Calculated properties

At the HSE06 level, a magnesium–magnesium defect pair (Mg_Ga–Mg_Ga) in zinc-blende GaP in F-43m, #216 (charge -1, spin 1/2, about C2v symmetry, nucleus: P with 4 Ga at 2.36 to 2.37 Å, 7.71 Å from the atom with the most spin, mean of 2 alike) (remark: probably depends on the cell's size; the isotropic part lacks core polarization) shows a ³¹P HFC Axx (principal value of smallest magnitude) of -1.99 MHz, a middle principal phosphorus-31 HFC value by magnitude of -2.43 MHz and a ³¹P A-tensor principal component of greatest magnitude of 29.5 MHz. At the PBEsol on HSE06 geometries level, Ag on Al's site in wurtzite AlN in P63mc (charge 0, spin 1, about C1 symmetry, nucleus: Ag with 4 N at 2.12 to 2.17 Å, part of the defect, 2.17 Å from the atom with the most spin) (remark: transition-metal guests' couplings missed their lab check; the orbital term is left out, and may be large) shows a silver-107 anisotropic hyperfine interaction parameter b (with A∥ = a + 2b) of 5.74 MHz. According to HSE06, P on Si's site with added H near the interface of HfO2 on Si(001) (0.4 Å into the Si from interface 1, the upper (001) face of Si against HfO2) (remark: one site in one model; the passivant doesn't stay bonded at the defect; includes a wider rearrangement of the stack; this method missed its lab check) has a (+2/0) charge transition level above the Si VBM of 0.39 eV. According to ωB97M-V/SMD//B3LYP-D4, silicon–carbon bond cleavage by HF under aqueous conditions for SiC or SiCO modeled as the cluster Si(CH2SiH3)F2-CH2SiH3 (associative pathway, 3 additional explicit waters, etchant concentration 1 mol/L) (remark: this method missed its lab check) has a ΔGPC relative to isolated reactants (T = 25 °C) of -61.3 kJ mol⁻¹. According to GGA-PBEsol, a single Al adatom on Ag(110) (remark: the same calculation in r2SCAN+rVV10 missed its lab check on barriers) has a lowest hopping diffusion barrier of 0.229 eV, a second-lowest directional hopping barrier for surface diffusion of 1.018 eV and an exchange diffusion barrier with a surface atom of 0.190 eV. According to GGA-PBEsol, substitutional Mg at the Ir site of the Σ5 (310)[001] symmetric tilt grain boundary in CsCl-type IrAl (area per solute atom of 0.85 nm²) (remark: not checked against measurements) has a min E_seg vs. substitutional solute in bulk IrAl (E_seg < 0: segregation favored) of -1.08 eV. According to HSE06, a hydrogen–carbon defect pair (H_i–C_O) in HfZrO4 in Pc, #7 (O position, neighbour shell 1 Hf + 2 Zr averaging 2.11 Å, spin moment 0 μB at q = +3, 1 μB at q = +2, metastable at q = +2) (remark: it has rearranged away from the named sites; one charge is never the lowest (negative U)) has a generalized coordinate change ΔQ, charge states +3/+2 of 4.10 amu^½ Å and a largest atom displacement on changing charge state, +3/+2 of 0.44 Å. According to r²SCAN, an O vacancy with added F near the interface of monoclinic HfO2(001) on amorphous SiO2 (0.8 Å into the monoclinic HfO2 from interface 2) (remark: one site in one model; includes a wider rearrangement of the stack; not checked against measurements) has a binding energy (positive if bound) relative to interstitial F 3.4 Å into the monoclinic HfO2 (Fermi level at the CBM of monoclinic HfO2) of 1.54 eV. According to r2SCAN+rVV10, the band of the antisymmetric C-H stretch of CH3 bonded to C (4 modes per cell) at the reacting site before the step O-AlMe(OiPr)* + H2O → O-Al(OH)(OiPr)* + CH4 (earlier: AlMe2(OiPr) monomer binds at O-H and loses Me as CH4) on a-InGaZnO4 surface at a coverage of 6.9 OH/nm² (1.2 nm² supercell) (remark: such values missed their lab check in r2SCAN+rVV10; one small patch, and a learned potential made the glass) has a harmonic vibrational frequency (intensity-weighted average) of 3095 cm-1, an anharmonic wavenumber estimated from a Morse potential of 2968 cm-1 and a ν̃_harm with H replaced by ²H of 2292 cm-1. According to ωB97M-V//ωB97X-D3(BJ), gaseous Mn(OH)(acac) (name: (acetylacetonato)(hydroxo)manganese) (remark: not checked against measurements; spin-contaminated) has a vertical first electron affinity of 0.06 eV, an adiabatic electron affinity (AEA) of 0.39 eV and an anion VDE of 0.69 eV. At the PBEsol at r2SCAN's lattice level, interstitial C next to interstitial C in 4H-SiC in P63mc (4H polytype, charge +1, Cs symmetry, local vibrational mode: the 2nd highest of 4, shared by the defect's C and C) shows a mode frequency (harmonic) of 1317 cm-1. At the r2SCAN+rVV10 level, a t-HfO2 (110) slab in vacuum (P42/nmc, 6 cation layers) (hkl in the 3.6 × 3.6 × 5.2 Å cell setting, 1 NH3/26 Å² adsorbed on each face) (remark: not checked against measurements; it may have no barrier to the lower form; only metastable) shows a tensile (+) or compressive (−) surface stress along the cell's 5.04 Å axis of -1.09 N/m, a surface stress component perpendicular to the 5.04 Å axis (positive in tension) of -0.03 N/m and a shear surface stress along the 5.04 Å cell edge (absolute value) of 0.01 N/m. According to PW6B95-D3(BJ)//ωB97X-D3(BJ), the gas-phase conversion of BHCl2 to BH2Cl via protonolysis by H2 with release of HCl has a 298 K reaction enthalpy of 80.6 kJ mol⁻¹. According to ωB97M-V//PBE0-D3(BJ), the gas-phase reaction Zr(OMe)4(NCMe) → Zr(OMe)4 + MeCN (NCMe: acetonitrile) (remark: not checked against measurements) has a reaction free energy at 298 K and 1 bar of -12 kJ mol⁻¹. At the HSE06 level, palladium on the magnesium site in MgAl2O4 spinel shows a free-to-bound emission linewidth at 300 K (hole capture in charge state -1) of 0.71 eV. According to r2SCAN ΔSCF on r2SCAN+rVV10 geometries, a C atom (in a molecule with no bond to the surface; bonded to 2 H, N and C; C-N 1.46 Å, C-C 1.52 Å) of intact adsorbed Ta(NtBu)(NEt2)3 on Si3N4(0001) (β phase, NH2: 6.0 nm⁻², NH: 6.0 nm⁻²) (0.67 nm⁻² coverage) (remark: its lab check passed, but had no case like this) has a C 1s binding energy (referenced to the vacuum level of the adsorbate-free surface, calibrated to one measured line) of 289.43 eV. According to r2SCAN+rVV10, Si on S's site in Ge4SeS3 in P-1 (an ordered alloy, on the 2i site with 3 Ge neighbours at a mean 2.44 Å) has a Bader charge of the Si atom in charge state +4 of 0.86 e, a Bader charge of the Si atom in charge state +2 of 0.81 e, a Bader charge of the Si atom in charge state 0 of 0.22 e, a Bader charge of the Si atom in charge state -1 of -0.04 e and a Bader charge of the Si atom in charge state -2 of -0.12 e. At the r²SCAN level, Au substituting for Ge at the Lomer dislocation in Ge in Fd-3m, #227 (Burgers vector 1/2⟨110⟩, line along ⟨110⟩, glide plane (001), core structure: 5/7 ring, one defect per 16.1 Å of line) (remark: the crystal between the cell's cores is strongly sheared) shows a dNN(Au), bulk, q = +1 of 2.46 Å and a net charge on the gold atom from Löwdin population analysis, for the bulk defect with total charge +1 of 0.70 e. At the r²SCAN level, Ga on Hf's site near the interface of amorphous HfO2 on amorphous In3GaZn2O8 (1.9 Å into the amorphous HfO2 from interface 1, at a site bonded to 8 O) (remark: one site in one model; a metastable level in HSE06; includes a wider rearrangement of the stack; involves a charge at which the stack's own anions bond to each other; not converged with the cell's size; the same calculation in HSE06 missed its lab check) shows a thermodynamic charge-state transition energy (+1/0) measured from the valence band top of amorphous In3GaZn2O8 of 0.67 eV. At the rev-vdW-DF2 level, CHCCCHCO* dissociation into CHCCCH* and CO* on Ir(100) (remark: not checked against measurements) shows a reaction energy with each species adsorbed separately of -1.22 eV. According to HSE06, a sodium–nitrogen defect pair (Na_Zn–N_O) in wurtzite ZnO (charge +2, spin 1, about C1 symmetry, nucleus: Na with 3 O at 2.13 to 2.21 Å and 1 N at 2.77 Å, part of the defect, 2.77 Å from the atom with the most spin) has a ²³Na NQCC of -6.59 MHz, an asymmetry parameter of the electric-field-gradient (EFG) tensor of 0.47, a spin density integrated over the atom's Voronoi cell of 0.006 electrons, a Ns↑ − Ns↓ in the atom's PAW sphere of 0.001 electrons and a Np↑ − Np↓ in the atom's PAW sphere of 0.001 electrons. According to r²SCAN, Zn_i in amorphous WSi2 (optimized from starting points in the largest free-volume pockets, avg. over sites) (remark: a learned potential made the glass) has a Bader partial charge of zinc at the transition state of the lowest-activation-energy hop of 0.11 e, a volume enclosed by the zero-flux surfaces around Zn at the lowest-barrier hop's saddle point of 13.0 Å3, a magnetic moment of Zn at the saddle point of the jump with the lowest migration barrier of 0 Bohr magnetons and a d_min(Zn–X), X = any atom, at the lowest-energy-barrier saddle point of 2.34 Å. At the ωB97M-V/SMD//B3LYP-D4 level, the second transition state for cleavage of the Si–O bond in the SiO2 cluster model SiF3-OSi(OH)3 by OH⁻ in water (6 further explicit waters, etchant at 1 mol/L, associative path; at this point: 2 H transfers) shows a WBI(Si–O_leaving) of 0.70, an IAO atomic charge at the Si centre of 2.02 e and an IAO charge q(O) of the leaving atom of -1.03 e. According to HSE06, polar orthorhombic (Pca21) Hf0.5Zr0.5O2 with Mg on 6.25% of the cation sites and Ta on 12.5% of the cation sites (zero stress, single Hf13Zr13Ta4Mg2O64 SQS, single domain, axis 1 ∥ long axis, axis 3 ∥ P (fluorite reference)) (remark: not checked against measurements) has a piezoelectric coefficient d33 of -1.9 pm/V, a piezoelectric coefficient d31 of -7.4 pm/V, a piezoelectric coefficient d32 of -1.5 pm/V, a piezoelectric coefficient d15 of -5.2 pm/V, a piezoelectric coefficient d24 of 6.2 pm/V and an effective piezoelectric coefficient d33,f of a clamped film along c of -3.88 pm/V.